Calculated properties

Task: estimate the DFT-r2SCAN result for LiCuAl2O4 (space group R-3m) (2 + 2 superlattice).
Answer: enthalpy of formation -2.56 eV atom⁻¹